{"compound": "aluminum-doped silicon grown at 1000 °C with a dopant concentration of 10^18 cm⁻³", "method": "VASP (PBEsol with hybrid band edges)", "remark": "in holes, at the solubility limit", "common logarithm of the doping limit per cubic centimetre": 19.16}